First-principles data

Task: estimate the HSE06 result for a Ge-for-Si substitution (GeSi) (8-fold site) in ScRh3Si7 (space group R-3c) (1 in 28) (remark: doubtful: it includes the strain energy of another functional's geometry).
Answer: substitution energy 0.44 eV

Q: What does MACE-MPA-0 (machine-learned potential) give for a Cu-for-Zn substitution (CuZn) (site 2 of 2) in CdHgZn2Se4 (space group P1) (1 in 8)?
A: The substitution energy is 1.03 eV.

Task: estimate the vdW-DF result for Ge substituting for In in PtInF6 (space group C2/m) (1 in 4) (remark: doubtful: it includes the strain energy of another functional's geometry).
Answer: substitution energy 1.08 eV

Q: What does TM give for a Pt-for-vanadium substitution (Pt_V) in A15 V3Ir (space group Pm-3n) (1 in 24) (remark: doubtful: it includes the strain energy of another functional's geometry)?
A: The substitution energy is 0.35 eV.

Task: estimate the r²SCAN+D3(BJ)-ATM result for an In-for-Zr substitution (InZr) in rock-salt ZrN (1 in 16).
Answer: substitution energy 5.04 eV

Q: What does PET-OMat-S (machine-learned potential) give for Ge substituting for Se in rock-salt MgSe (space group Fm-3m) (1 in 27)?
A: The substitution energy is 4.19 eV.

Task: estimate the r²SCAN result for a Si-for-Sb substitution (SiSb) in Rh4Zn3Sb (space group I4/mmm) (1 in 4).
Answer: substitution energy -1.09 eV

Task: estimate the vdW-DF2 result for an As-for-S substitution (AsS) (next to 1 Sb) in Rb2Ba3Cu2Sb2S10 (space group P-1) (1 in 20) (remark: doubtful: it includes the strain energy of another functional's geometry).
Answer: substitution energy 2.52 eV

Task: estimate the mBEEF result for a Sn-for-Pd substitution (SnPd) in δ-Pd2Al3 (1 in 18) (remark: doubtful: it includes the strain energy of another functional's geometry).
Answer: substitution energy 3.29 eV

Task: estimate the r²SCAN result for a Cu-for-Co substitution (CuCo) (next to 8 Co, 2 Ta and 2 Ti) in Ti2TaCo7Pt2 (space group P2/m) (1 in 14).
Answer: substitution energy -1.12 eV

Task: estimate the r²SCAN result for a Cu-for-Ag substitution (CuAg) in La2AgBi (space group P4/mmm) (1 in 8).
Answer: substitution energy 0.55 eV

Q: What does PBEsol give for a vanadium-for-Nb substitution in TaNb2Mo3 (space group P4/mmm) (1 in 8)?
A: The substitution energy is 0.24 eV.

Q: What does HSE06 give for a N-for-As substitution (NAs) in In3AlP2As2 (space group Amm2) (1 in 8)?
A: The substitution energy is 1.30 eV.

Q: What does PBEsol give for a Zn-for-Li substitution (ZnLi) in Li3SrTa4O12 (space group Im-3) (1 in 6)?
A: The substitution energy is 3.34 eV.

Task: estimate the PET-MAD-S 1.6 (machine-learned potential) result for a B-for-C substitution (BC) in Ti4InSiC2 (space group P-6m2) (1 in 8).
Answer: substitution energy 1.40 eV

Task: estimate the PET-MAD-S 1.6 (machine-learned potential) result for a La-for-Ba substitution (LaBa) in BaCuSn (space group P4/nmm) (1 in 8).
Answer: substitution energy -0.66 eV